Calculated properties

According to HISS, ScNb₂Si (#123) has a mean density of states in a window of roughly ±0.2 eV centred on EF of 0.589 states/eV per atom. At the r²SCAN-L level, ordered Sn₀.₂₅Ge₀.₇₅ (#115) (+3.38% shear strain between [110] and [001]) shows a mean density of states in a window of roughly ±0.2 eV centred on EF of 0.044 states/eV per atom. According to HSE, LaAg₃Zn₂ (#191) (on the lattice of LaPt3Zn2) has a mean density of states in a window of roughly ±0.2 eV centred on EF of 0.483 states/eV per atom. At the GGA-PBEsol level, BaRuNiGe2 (I-4m2) shows a mean density of states in a window of roughly ±0.2 eV centred on EF of 0.342 states/eV per atom, a G_VRH of 40.93 GPa, a modulus of elasticity (Hill average) of 103.2 GPa, an elastic constant C11 of 141.4 GPa, an elastic constant C12 of 61.38 GPa and an elastic constant C13 of 55.31 GPa. According to optPBE-vdW, NbMo2C2N (Amm2) has a mean density of states in a window of roughly ±0.2 eV centred on EF of 0.202 states/eV per atom. According to GGA-PBEsol, CoB (#62) (+4.5% shear strain between [001] and [010]) has a mean density of states in a window of roughly ±0.2 eV centred on EF of 0.208 states/eV per atom, an elastic strain energy of 10.53 meV atom⁻¹ and a shear stress of 9.899 GPa. At the GGA-PBEsol level, CrMoIr8 (P4/m) shows a mean density of states in a window of roughly ±0.2 eV centred on EF of 0.911 states/eV per atom, a spin polarization around the Fermi energy of 6.72 %, a G_VRH of 210.6 GPa, a modulus of elasticity (Hill average) of 522.9 GPa, an elastic constant C11 of 623.4 GPa and an elastic constant C12 of 196.5 GPa. At the GGA-PBEsol level, RuNi2Cu (P-6m2) (-2.25% uniaxial strain along [1-100]) shows a mean density of states in a window of roughly ±0.2 eV centred on EF of 1.093 states/eV per atom, an average band velocity magnitude at EF of 3.141 10⁵ m/s, an orientationally averaged unscreened plasma frequency of 6.079 eV, an orientationally averaged ρλ figure of merit of 6.291 10⁻¹⁶ Ω m², an elastic strain energy of 4.733 meV atom⁻¹ and a σ (uniaxial, tension positive) of -6.070 GPa. According to LDA, Ni₃SnN (#221) (+1.5% biaxial strain in the (111) plane) has a mean density of states in a window of roughly ±0.2 eV centred on EF of 0.776 states/eV per atom. At the r²SCAN level, BaHfBi₂ (#166) (-1% biaxial strain in the (0001) plane) shows a mean density of states in a window of roughly ±0.2 eV centred on EF of 0.191 states/eV per atom, an average band velocity magnitude at EF of 5.715 10⁵ m/s, an elastic strain energy of 1.535 meV atom⁻¹ and a mean biaxial stress (tension positive) of -0.730 GPa. According to GGA-PBEsol, ordered ScAl₀.₂₅Ga₀.₇₅ (#8) has a mean density of states in a window of roughly ±0.2 eV centred on EF of 0.993 states/eV per atom. According to optB86b-vdW, Mn₂SnSe₄ (#65) has a mean density of states in a window of roughly ±0.2 eV centred on EF of 0.176 states/eV per atom and a largest local magnetic moment (spin contribution) of 4.129 μB.